rhombohedral SrAl2HfO6 [R32] by LDA (remark: doubtful) -> direction-averaged hole mass m_h (harmonic mean) 1.998 m0
rhombohedral CuAl3 [R-3m] by PBEsol -> theoretical density 4.051 g/cm³, nearest-neighbor distance averaged over all atoms 2.632 Å, cell parameter a 2.807 Å, cell length c 26.05 Å, mean bond length between the Cu site and its 6 nearest neighbours 2.573 Å
Cu2GaInSe4 [I-4], +2.4% biaxial strain in the (001) plane, other dimensions held by PBEsol -> avg. in-plane stress (+ = tension) 3.071 GPa
tetragonal Cs2MgH2F2 [I4/mmm], under uniaxial strain of +1.5% in the [001] direction by PET-MAD-S 1.6 (machine-learned potential) -> strain energy E_s 0.360 meV/atom, uniaxial stress (tension positive) 0.406 GPa